Calculated properties

trigonal InGaAlAs3 (P3m1), boron replacing aluminum (BAl), 1/4 substitution; HSE06; computed maximum gap around the Fermi energy 0.712 eV; computed E_gap (HOMO-LUMO) 0.712 eV